Simulation summary

With r2SCAN, we obtain for Ca$_2$MnAu$_4$Ga$_3$ (No. 115) an electric field gradient V$_{zz}$ at Ca of 0.85 ×10²¹ V/m², a Ca quadrupolar asymmetry parameter η$_Q$ of 0.47, a Ca NQCC (absolute value) of 0.837 MHz, a highest pure quadrupole resonance frequency of calcium of 0.175 MHz, an electric field gradient V$_{zz}$ at Mn of 0.43 ×10²¹ V/m² and a Mn quadrupolar asymmetry parameter η$_Q$ of 0.00.
With r2SCAN, we obtain for TlY$_2$PuO$_8$ (No. 65) an electric field gradient V$_{zz}$ at Tl of -56.0 ×10²¹ V/m², a Tl quadrupolar asymmetry parameter η$_Q$ of 0.41, an electric field gradient V$_{zz}$ at Y of -7.01 ×10²¹ V/m² and an Y quadrupolar asymmetry parameter η$_Q$ of 0.56.
Calculations on ordered In$_{0.2}$Ga$_{0.4}$Al$_{0.4}$ (No. 127) with r2SCAN yield an electric field gradient V$_{zz}$ at In of -8.89 ×10²¹ V/m², an In quadrupolar asymmetry parameter η$_Q$ of 0.00, an In NQCC (absolute value) of 166 MHz, a highest pure quadrupole resonance frequency of indium of 27.7 MHz, an electric field gradient V$_{zz}$ at Ga of -5.02 ×10²¹ V/m² and a Ga quadrupolar asymmetry parameter η$_Q$ of 0.09.
With r2SCAN, we obtain for TlYTe$_2$O$_8$ (No. 15) an electric field gradient V$_{zz}$ at Tl of -2.57 ×10²¹ V/m², a Tl quadrupolar asymmetry parameter η$_Q$ of 0.36, an electric field gradient V$_{zz}$ at Y of 3.17 ×10²¹ V/m², an Y quadrupolar asymmetry parameter η$_Q$ of 0.61, an electric field gradient V$_{zz}$ at Te of 12.8 ×10²¹ V/m² and a Te quadrupolar asymmetry parameter η$_Q$ of 0.95.